Calculated properties

vdW-DF-cx run on Sr2CdZnO2Se2 (P3m1, trigonal), at the lattice parameters of Sr2CdZnO2S2 finished: harmonic average of the effective mass of holes over crystal directions = 0.428 mₑ
DFT-PBEsol run on CsRb2Ag3As2 (R-3m, rhombohedral), -4.5% (0001) biaxial strain, out-of-plane dimension fixed finished: harmonic average of the effective mass of holes over crystal directions = 0.341 mₑ, strain energy = 23.97 meV per atom, average in-plane stress (σxx + σyy)/2 (tensile > 0) = -3.191 GPa
DFT (LDA) run on AuPbSeF (P4/nmm, tetragonal) finished: harmonic average of the effective mass of holes over crystal directions = 0.338 mₑ
DFT (r2SCAN) run on Al5Sb3Te3 (Pmm2) finished: harmonic average of the effective mass of holes over crystal directions = 0.732 mₑ
DFT (r2SCAN) run on LaLuO3 (lanthanum lutetium oxide) (Pnma, orthorhombic), -1.2% (100) biaxial strain finished: harmonic average of the effective mass of holes over crystal directions = 1.143 mₑ, strain energy = 3.708 meV per atom, average in-plane stress (σxx + σyy)/2 (tensile > 0) = -3.047 GPa
r²SCAN+D3(BJ) run on C8H5ClN4 (P-1, triclinic), at 1.5 GPa finished: harmonic average of the effective mass of holes over crystal directions = 1.975 mₑ
r²SCAN+rVV10 run on Ga6AlPSb6 (Imm2, orthorhombic) finished: harmonic average of the effective mass of holes over crystal directions = 0.193 mₑ
MS0 run on BaSr3S4 (P4/mmm, tetragonal) finished: harmonic average of the effective mass of holes over crystal directions = 0.614 mₑ